DFT results

Crystal & System & Functional & Remark & Result \\
\hline
am-InGaZnO₄ & O vacancy (charge +1; the missing O was bonded to 3 In and 1 Ga; nearest metals In at 2.1 Å, In at 2.2 Å, In at 2.3 Å, Ga at 2.3 Å and Ga at 3.3 Å) & LAK on r²SCAN geometries & not checked against measurements; a learned potential made the glass; it may ionize in a larger cell; this form is never the stable one in HSE06 & standard deviation of the full EPR spectrum due to In, Ga and H hyperfine splittings 196.2 mT; standard deviation of the complete electron paramagnetic resonance line shape from hyperfine coupling to all indium, gallium and hydrogen nuclei but the single largest contributor 85.9 mT; spin delocalization (participation ratio, fraction of the ~170-atom cell) 0.082 \\
indium gallium oxide (amorphous, 1 In per 2 Ga) & O vacancy (charge +1; the missing O was bonded to 1 In and 2 Ga; nearest metals Ga at 1.7 Å, In at 2.1 Å, Ga at 2.5 Å, In at 3.1 Å and Ga at 3.6 Å) & LAK on r²SCAN geometries & not checked against measurements; a learned potential made the glass; this form is never the stable one in HSE06 & standard deviation of the full EPR spectrum due to In, Ga and H hyperfine splittings 143.7 mT; standard deviation of the complete electron paramagnetic resonance line shape from hyperfine coupling to all indium, gallium and hydrogen nuclei but the single largest contributor 56.6 mT; spin delocalization (participation ratio, fraction of the ~180-atom cell) 0.044 \\
amorphous In-Ga-Zn oxide (In:Ga:Zn = 10:1:1) & O vacancy (charge +1; the missing O was bonded to 3 In; nearest metals In at 1.7 Å, In at 2.2 Å, In at 2.3 Å, In at 3.2 Å and In at 3.6 Å) & DFT (r2SCAN) & not checked against measurements; a learned potential made the glass; this form is never the stable one in HSE06 & standard deviation of the full EPR spectrum due to In, Ga and H hyperfine splittings 350.9 mT; standard deviation of the complete electron paramagnetic resonance line shape from hyperfine coupling to all indium, gallium and hydrogen nuclei but the single largest contributor 24.1 mT; spin delocalization (participation ratio, fraction of the ~180-atom cell) 0.042 \\
amorphous Ga-Zn oxide (Ga:Zn = 1:1) & O vacancy (charge +1; the missing O was bonded to 4 Zn; nearest metals Zn at 1.9 Å, Zn at 1.9 Å, Zn at 2.1 Å, Zn at 2.8 Å and Ga at 3.3 Å) & HSE06 on r²SCAN geometries & not checked against measurements; a learned potential made the glass; this form is never the stable one in HSE06 & standard deviation of the full EPR spectrum due to In, Ga and H hyperfine splittings 2.1 mT; standard deviation of the complete electron paramagnetic resonance line shape from hyperfine coupling to all indium, gallium and hydrogen nuclei but the single largest contributor 1.0 mT; spin delocalization (participation ratio, fraction of the ~160-atom cell) 0.049 \\